{"compound": "tetragonal SrTiO3(001) (clean, TiO2-terminated)", "system": "etch step *TiF + HF(g) → *TiF-F + H (on 1 O) (HF splitting its H-F bond; once the site has reacted with 1 HF), surface unit cell of 1.21 nm²", "method": "transition-state theory on RPBE//r2SCAN+rVV10", "remark": "not checked against measurements; a barrierless path may exist; a higher saddle may lie on the way; a lower path may exist; a surface atom is also pulled from its site", "log10 of the rate of passing over the activation barrier in s⁻¹ per available site, gas reactant at 1 Torr, 250 °C": -1.5, "log10 of the rate of passing over the activation barrier in s⁻¹ per available site, gas reactant at 1 Torr, 600 °C": -0.1, "log10 of the rate constant (s⁻¹) from the adsorbed state at 25 °C": -0.1, "log10 of the rate constant (s⁻¹) from the adsorbed state at 250 °C": 5.4, "log10 of the rate constant (s⁻¹) from the adsorbed state at 600 °C": 8.3}
{"compound": "Si0.5Ge0.5(100)(2×1) with two H per dimer (one on each atom)", "system": "etch step (*Ge)(*Si)Si(OH)2 + H2O(g) → (*Si)Si(OH)3 + *GeH (H2O breaking the Si-Ge back bond; once the site has reacted with 1 H2O), at the Si that starts bonded to O at 1.64, O at 1.65, Si at 2.36 and Ge at 2.40 Å, whose 2.40 Å bond breaks, 1.22 nm² cell", "method": "transition-state theory on HSE06-D3(BJ)//r2SCAN+rVV10", "remark": "r2SCAN+rVV10 missed its lab check on barriers; one random arrangement of the alloy", "log₁₀[r(1 Torr, 25 °C)/s⁻¹] for reaction from the gas phase (r per free site)": -10.9, "log₁₀[r(1 Torr, 250 °C)/s⁻¹] for reaction from the gas phase (r per free site)": -5.6, "log₁₀[r(1 Torr, 600 °C)/s⁻¹] for reaction from the gas phase (r per free site)": -2.6, "log10 of the rate constant in s⁻¹ for reaction from the adsorbed state at 25 °C": -7.6, "log10 of the rate constant in s⁻¹ for reaction from the adsorbed state at 250 °C": 0.6, "log10 of the rate constant in s⁻¹ for reaction from the adsorbed state at 600 °C": 4.9}